r²SCAN + SOC run on ordered GaSb0.25As0.75 (P-43m), holes (remark: The undoped crystal's own electrons and holes change the coefficient by 10 μV/K or more up to 10¹⁸ per cm³ at 600 K and up to 10¹⁹ at 900 K, and the second set's often at heavier doping and lower temperature too. Those values, of which some even have their sign reversed, hang on the gap, and on giving electrons and holes the same relaxation time. r2SCAN usually makes a gap too narrow. HSE06 gives these bands a gap of 0.69 eV) finished: Seebeck coefficient at 300 K (doping 1e+18 per cm³) = 415 μV/K, Seebeck coefficient at 300 K (doping 1e+19 per cm³) = 225 μV/K, Seebeck coefficient at 300 K (doping 1e+20 per cm³) = 85 μV/K, Seebeck coefficient at 300 K (doping 1e+21 per cm³) = 32 μV/K
HSE06 + SOC run on Cd1 Sb2 (I4122), electrons finished: Seebeck coefficient at 300 K (doping 1e+18 per cm³) = -264 μV/K, Seebeck coefficient at 300 K (doping 1e+19 per cm³) = -107 μV/K, Seebeck coefficient at 300 K (doping 1e+20 per cm³) = -39 μV/K
r²SCAN + SOC run on O6 Ta2 Zn1 (C2/m), electrons finished: Seebeck coefficient at 300 K (doping 1e+18 per cm³) = -744 μV/K, Seebeck coefficient at 300 K (doping 1e+19 per cm³) = -546 μV/K, Seebeck coefficient at 300 K (doping 1e+20 per cm³) = -350 μV/K, Seebeck coefficient at 300 K (doping 1e+21 per cm³) = -169 μV/K
r²SCAN + SOC run on As1 Ca1 Sb1 Sr1 Zn1 (Cmc21), holes (remark: The undoped crystal's own electrons and holes change the coefficient by 10 μV/K or more up to 10¹⁸ per cm³ at 900 K, and the second set's often at heavier doping and lower temperature too. Those values hang on the gap, and on giving electrons and holes the same relaxation time. r2SCAN usually makes a gap too narrow. HSE06 gives these bands a gap of 0.83 eV) finished: Seebeck coefficient at 300 K (doping 1e+18 per cm³) = 328 μV/K, Seebeck coefficient at 300 K (doping 1e+19 per cm³) = 156 μV/K, Seebeck coefficient at 300 K (doping 1e+20 per cm³) = 69 μV/K
HSE06 + SOC run on Ba1 O4 Y2 (Pnma), holes finished: Seebeck coefficient at 300 K (doping 1e+18 per cm³) = 674 μV/K, Seebeck coefficient at 300 K (doping 1e+19 per cm³) = 476 μV/K, Seebeck coefficient at 300 K (doping 1e+20 per cm³) = 283 μV/K, Seebeck coefficient at 300 K (doping 1e+21 per cm³) = 112 μV/K
HSE06 + SOC run on Ba2 In1 Te5 Y1 (Cmc21), holes finished: Seebeck coefficient at 300 K (doping 1e+18 per cm³) = 440 μV/K, Seebeck coefficient at 300 K (doping 1e+19 per cm³) = 254 μV/K, Seebeck coefficient at 300 K (doping 1e+20 per cm³) = 114 μV/K, Seebeck coefficient at 300 K (doping 1e+21 per cm³) = 21 μV/K
HSE06 + SOC run on O6 Se1 Sr3 (P21/c), electrons finished: Seebeck coefficient at 300 K (doping 1e+18 per cm³) = -506 μV/K, Seebeck coefficient at 300 K (doping 1e+19 per cm³) = -310 μV/K, Seebeck coefficient at 300 K (doping 1e+20 per cm³) = -143 μV/K, Seebeck coefficient at 300 K (doping 1e+21 per cm³) = -55 μV/K
HSE06 + SOC run on Li2AgGe (R-3m), electrons finished: Seebeck coefficient at 300 K (doping 1e+18 per cm³) = 3 μV/K, Seebeck coefficient at 300 K (doping 1e+19 per cm³) = 3 μV/K, Seebeck coefficient at 300 K (doping 1e+20 per cm³) = 3 μV/K, Seebeck coefficient at 300 K (doping 1e+21 per cm³) = 3 μV/K